Relaxed structures from a DFT study of H2 adsorbed on Si(111), with one Cl on each top Si atom

They can include metastable forms and reference structures, such as a clean host or a free molecule. Learned potentials proposed many of the starting structures, and made any amorphous part.

A slab (Cl9H11Si54), relaxed in r2SCAN+rVV10 with the first 27 atoms held:
74
Lattice="11.531 0 0 -5.7655 9.9862 0 0 0 28" pbc="T T F"
H 1.921 1.11 5
H 5.765 1.11 5
H 9.609 1.11 5
H 0 4.439 5
H 3.843 4.439 5
H 7.687 4.439 5
H -1.922 7.767 5
H 1.921 7.767 5
H 5.765 7.767 5
Si 1.922 1.11 6.495
Si 5.766 1.11 6.495
Si 9.609 1.11 6.495
Si 0 4.438 6.495
Si 3.844 4.438 6.495
Si 7.687 4.438 6.495
Si -1.922 7.767 6.495
Si 1.922 7.767 6.495
Si 5.766 7.767 6.495
Si 0 0 7.28
Si 3.844 0 7.28
Si 7.687 0 7.28
Si -1.922 3.329 7.28
Si 1.922 3.329 7.28
Si 5.766 3.329 7.28
Si -3.844 6.657 7.28
Si 0 6.657 7.28
Si 3.844 6.657 7.28
Si 0.001 0 9.628
Si 3.844 0 9.628
Si 7.688 0 9.628
Si -1.921 3.329 9.628
Si 1.922 3.329 9.628
Si 5.766 3.329 9.628
Si -3.843 6.657 9.628
Si 0 6.657 9.628
Si 3.844 6.657 9.628
Si 0.001 2.219 10.415
Si 3.845 2.219 10.415
Si 7.688 2.219 10.415
Si -1.921 5.547 10.415
Si 1.923 5.547 10.415
Si 5.766 5.547 10.415
Si -3.843 8.876 10.415
Si 0.001 8.876 10.415
Si 3.845 8.876 10.414
Si 0.001 2.219 12.77
Si 3.845 2.219 12.77
Si 7.688 2.219 12.77
Si -1.921 5.547 12.77
Si 1.923 5.547 12.77
Si 5.766 5.547 12.77
Si -3.843 8.876 12.77
Si 0.001 8.876 12.77
Si 3.844 8.876 12.769
Si 1.923 1.109 13.54
Si 5.767 1.109 13.54
Si 9.611 1.109 13.539
Si 0.001 4.437 13.54
Si 3.845 4.438 13.541
Si 7.689 4.438 13.54
Si -1.921 7.766 13.54
Si 1.923 7.766 13.539
Si 5.767 7.766 13.539
Cl 1.922 1.107 15.602
Cl 5.769 1.108 15.602
Cl 9.611 1.108 15.601
Cl 0.002 4.437 15.602
Cl 3.846 4.438 15.602
Cl 7.689 4.437 15.602
Cl -1.92 7.766 15.602
Cl 1.926 7.766 15.601
Cl 5.767 7.767 15.601
H 3.862 8.899 17.957
H 3.843 8.86 18.699

A slab (Cl9H11Si54), relaxed in r2SCAN+rVV10 with the first 27 atoms held:
74
Lattice="11.531 0 0 -5.7655 9.9862 0 0 0 28" pbc="T T F"
H 1.921 1.11 5
H 5.765 1.11 5
H 9.609 1.11 5
H 0 4.439 5
H 3.843 4.439 5
H 7.687 4.439 5
H -1.922 7.767 5
H 1.921 7.767 5
H 5.765 7.767 5
Si 1.922 1.11 6.495
Si 5.766 1.11 6.495
Si 9.609 1.11 6.495
Si 0 4.438 6.495
Si 3.844 4.438 6.495
Si 7.687 4.438 6.495
Si -1.922 7.767 6.495
Si 1.922 7.767 6.495
Si 5.766 7.767 6.495
Si 0 0 7.28
Si 3.844 0 7.28
Si 7.687 0 7.28
Si -1.922 3.329 7.28
Si 1.922 3.329 7.28
Si 5.766 3.329 7.28
Si -3.844 6.657 7.28
Si 0 6.657 7.28
Si 3.844 6.657 7.28
Si 0 0 9.628
Si 3.844 0 9.629
Si 7.688 0 9.629
Si -1.921 3.329 9.629
Si 1.922 3.329 9.629
Si 5.766 3.329 9.629
Si -3.843 6.657 9.629
Si 0 6.657 9.629
Si 3.844 6.657 9.628
Si 0.001 2.219 10.415
Si 3.845 2.219 10.415
Si 7.688 2.219 10.415
Si -1.921 5.547 10.415
Si 1.923 5.548 10.415
Si 5.766 5.548 10.415
Si -3.843 8.876 10.415
Si 0.001 8.876 10.415
Si 3.845 8.876 10.415
Si 0.001 2.219 12.77
Si 3.845 2.219 12.77
Si 7.688 2.219 12.771
Si -1.921 5.548 12.771
Si 1.923 5.548 12.77
Si 5.767 5.548 12.77
Si -3.843 8.876 12.771
Si 0.001 8.876 12.771
Si 3.844 8.876 12.771
Si 1.923 1.109 13.54
Si 5.767 1.109 13.541
Si 9.611 1.109 13.541
Si 0.001 4.438 13.541
Si 3.845 4.438 13.54
Si 7.689 4.438 13.541
Si -1.92 7.766 13.541
Si 1.923 7.766 13.541
Si 5.767 7.766 13.541
Cl 1.923 1.109 15.603
Cl 5.767 1.109 15.603
Cl 9.613 1.109 15.603
Cl 0.003 4.436 15.602
Cl 3.85 4.439 15.602
Cl 7.69 4.437 15.603
Cl -1.919 7.766 15.603
Cl 1.924 7.765 15.603
Cl 5.768 7.766 15.603
H 1.982 3.354 17.995
H 1.769 3.377 18.706

A slab (Cl9H11Si54), relaxed in r2SCAN+rVV10 with the first 27 atoms held:
74
Lattice="11.531 0 0 -5.7655 9.9862 0 0 0 28" pbc="T T F"
H 1.921 1.11 5
H 5.765 1.11 5
H 9.609 1.11 5
H 0 4.439 5
H 3.843 4.439 5
H 7.687 4.439 5
H -1.922 7.767 5
H 1.921 7.767 5
H 5.765 7.767 5
Si 1.922 1.11 6.495
Si 5.766 1.11 6.495
Si 9.609 1.11 6.495
Si 0 4.438 6.495
Si 3.844 4.438 6.495
Si 7.687 4.438 6.495
Si -1.922 7.767 6.495
Si 1.922 7.767 6.495
Si 5.766 7.767 6.495
Si 0 0 7.28
Si 3.844 0 7.28
Si 7.687 0 7.28
Si -1.922 3.329 7.28
Si 1.922 3.329 7.28
Si 5.766 3.329 7.28
Si -3.844 6.657 7.28
Si 0 6.657 7.28
Si 3.844 6.657 7.28
Si 0 -0.001 9.628
Si 3.844 0 9.628
Si 7.687 0 9.628
Si -1.921 3.329 9.628
Si 1.922 3.329 9.629
Si 5.766 3.329 9.628
Si -3.843 6.657 9.629
Si 0 6.657 9.629
Si 3.844 6.657 9.628
Si 0.001 2.218 10.415
Si 3.845 2.219 10.415
Si 7.688 2.219 10.415
Si -1.921 5.547 10.415
Si 1.923 5.547 10.415
Si 5.766 5.547 10.415
Si -3.843 8.876 10.415
Si 0.001 8.876 10.415
Si 3.844 8.876 10.415
Si 0 2.219 12.771
Si 3.844 2.219 12.77
Si 7.687 2.218 12.769
Si -1.921 5.547 12.771
Si 1.923 5.547 12.771
Si 5.766 5.547 12.771
Si -3.843 8.876 12.77
Si 0 8.875 12.77
Si 3.844 8.876 12.77
Si 1.923 1.109 13.54
Si 5.766 1.108 13.54
Si 9.61 1.109 13.54
Si 0.001 4.437 13.541
Si 3.845 4.437 13.541
Si 7.688 4.437 13.541
Si -1.921 7.766 13.541
Si 1.923 7.766 13.541
Si 5.767 7.766 13.541
Cl 1.924 1.109 15.602
Cl 5.769 1.109 15.601
Cl 9.611 1.107 15.603
Cl 0.001 4.437 15.603
Cl 3.846 4.436 15.603
Cl 7.688 4.433 15.602
Cl -1.919 7.766 15.603
Cl 1.924 7.766 15.603
Cl 5.767 7.765 15.603
H 7.717 2.213 18.17
H 7.184 2.391 18.655

A slab (Cl9H11Si54), relaxed in r2SCAN+rVV10 with the first 27 atoms held:
74
Lattice="11.531 0 0 -5.7655 9.9862 0 0 0 28" pbc="T T F"
H 1.921 1.11 5
H 5.765 1.11 5
H 9.609 1.11 5
H 0 4.439 5
H 3.843 4.439 5
H 7.687 4.439 5
H -1.922 7.767 5
H 1.921 7.767 5
H 5.765 7.767 5
Si 1.922 1.11 6.495
Si 5.766 1.11 6.495
Si 9.609 1.11 6.495
Si 0 4.438 6.495
Si 3.844 4.438 6.495
Si 7.687 4.438 6.495
Si -1.922 7.767 6.495
Si 1.922 7.767 6.495
Si 5.766 7.767 6.495
Si 0 0 7.28
Si 3.844 0 7.28
Si 7.687 0 7.28
Si -1.922 3.329 7.28
Si 1.922 3.329 7.28
Si 5.766 3.329 7.28
Si -3.844 6.657 7.28
Si 0 6.657 7.28
Si 3.844 6.657 7.28
Si 0 0 9.628
Si 3.844 0 9.628
Si 7.687 0 9.628
Si -1.921 3.329 9.629
Si 1.922 3.329 9.629
Si 5.766 3.329 9.629
Si -3.843 6.658 9.629
Si 0 6.658 9.628
Si 3.844 6.657 9.629
Si 0.001 2.219 10.415
Si 3.845 2.219 10.415
Si 7.688 2.218 10.415
Si -1.921 5.548 10.415
Si 1.922 5.548 10.415
Si 5.767 5.548 10.416
Si -3.843 8.877 10.415
Si 0.001 8.876 10.416
Si 3.844 8.877 10.415
Si 0.001 2.219 12.771
Si 3.844 2.22 12.77
Si 7.688 2.219 12.77
Si -1.921 5.548 12.771
Si 1.922 5.548 12.77
Si 5.766 5.548 12.771
Si -3.843 8.877 12.77
Si 0.001 8.877 12.771
Si 3.844 8.877 12.77
Si 1.923 1.11 13.541
Si 5.766 1.11 13.541
Si 9.61 1.11 13.541
Si 0.001 4.438 13.541
Si 3.844 4.438 13.541
Si 7.689 4.438 13.54
Si -1.921 7.767 13.541
Si 1.923 7.767 13.541
Si 5.766 7.767 13.54
Cl 1.924 1.111 15.603
Cl 5.767 1.11 15.603
Cl 9.611 1.109 15.603
Cl 0.003 4.438 15.603
Cl 3.848 4.439 15.603
Cl 7.69 4.434 15.602
Cl -1.921 7.766 15.603
Cl 1.925 7.766 15.603
Cl 5.766 7.767 15.602
H 6.111 5.743 18.128
H 5.583 5.557 18.616
